Simulation summary

Formula	Symmetry	System	Method	Remark	Result
SnPt3S2Se6	P3m1	P_Se (site 6 of 6), 1 out of 24	GFN1-xTB (tight binding)	-	density of states within about 0.4 eV of the Fermi level 0.258 states/eV per atom
MgIn	-	(110) film, about 9 Å thick ({100} on the underlying cubic axes), with Al for the outermost In	PBEsol	-	density of states within about 0.2 eV of the Fermi level 0.517 states/eV per atom
Ba2SrTi3O9	P3m1	-	PBE	-	lattice constant a 5.693 Å; lattice constant c 7.013 Å
CoAlO3	R-3	(10-11) surface, 7.9 Å film	LDA	-	ionization energy 6.0 eV
Zr3CN2	P-3m1	-	PBEsol	without LO-TO splitting	highest zone-center phonon frequency 590 cm-1
(010) WMo3 surface	Cmmm	6.7 Å thick	PW91	doubtful: it includes the strain energy of another functional's geometry	surface energy 3.0 J/m2
(11-20) TaNbC2 surface	R-3m	7.9 Å thick	r2SCAN	-	density of states within about 0.2 eV of the Fermi level 0.420 states/eV per atom
Ta4NbVN6	P3	-	MACE-MPA-0 (machine-learned potential)	-	formation energy -1.0 eV/atom
InGa4Al2Sb7	P1	neutral Vac_Sb (site 2 of 7), 28-site supercell	PBE	-	mean outward shift of the defect site's first shell of neighbours -0.336 Å; largest shift of a host atom 0.931 Å
AlInGa2Sb3As	Pm	-	PBE+D3(BJ)	doubtful: it includes the strain energy of another functional's geometry	energy of mixing from AlInGa2Sb4 and AlInGa2As4 in the Pm structure 28.43 meV/atom
W2Se3Te	P3m1	P substituting for Te, 1 in 4	PBE+D3(BJ)	doubtful: the moment doesn't fit the electron count, so bands are partly filled on this k-mesh	calculated widest gap near the Fermi level 0.626 eV; calculated gap between filled and empty levels 0.000 eV
(11-20) AlB2P2As surface	P3m1	7.0 Å thick	r2SCAN+D3(BJ)	-	calculated band gap 0.9 eV